{"formula": "Ga4As3Sb", "sg": "P-43m", "xc": "GFN1-xTB (tight binding)", "empirically estimated Vickers hardness [GPa]": 3.804, "polycrystalline longitudinal sound velocity [km/s]": 4.205, "S-wave velocity of the polycrystalline material [km/s]": 2.218, "θD from elastic constants [K]": 251.3}
{"formula": "Ge5C3", "sg": "P-43m", "xc": "PET-OMat-S (machine-learned potential)", "empirically estimated Vickers hardness [GPa]": 13.42, "polycrystalline longitudinal sound velocity [km/s]": 6.578, "S-wave velocity of the polycrystalline material [km/s]": 3.974, "θD from elastic constants [K]": 533.7}